{"compound": "hydroxylated monoclinic ZrO2(-111) surface (4.5 bridging OH/nm²)", "system": "C atom (bonded to 3 H and C; one of 2 alike) of intact adsorbed Hf(MeCp)2Me(OMe), coverage 0.75 per nm²", "method": "r2SCAN+rVV10", "shortest C–H bond [Å]": 1.09, "longest C–H bond [Å]": 1.10, "C-C bond distance [Å]": 1.49, "z coordinate relative to the highest non-hydrogen atom of the slab without adsorbate [Å]": 1.8}